DFT results

gas-phase reaction LaCl3(OH2) → LaCl3 + H2O by CCSD(T)//PBE0-D3(BJ) (remark: not checked against measurements) → BDE at 298 K 95.8 kJ mol⁻¹